Calculated properties

r²SCAN predicts that orthorhombic SrKPO4 (#62) (remark: has imaginary modes) has an electronic permittivity of 2.69, a refractive index of 1.64, a birefringence of 0.002, a reflectance below the gap of 0.059, an electronic polarisability of 8.45 Å³ per formula unit and a highest polar longitudinal frequency of 1101 cm-1.
r2SCAN+rVV10 and r2SCAN gives hexagonal MoS2 (molybdenum sulfide) (#194) a strongest infrared line of 385 cm-1, a strongest infrared line's intensity of 37.7 km/mol, a total infrared intensity of 39.8 km/mol and a highest polar longitudinal frequency of 472 cm-1.
HSE06 with spin–orbit coupling gives In2AlAs3 (I-4m2) a undoped carriers of each sign (600 K) of 2.8e+14 per cm³ and a undoped carriers of each sign (900 K) of 1.8e+16 per cm³.
PBEsol with spin–orbit coupling predicts that trigonal Hf2N (hafnium nitride) (#164) has a resistivity at 300 K (a) of 46 μΩ cm and a resistivity at 300 K (c) of 38 μΩ cm.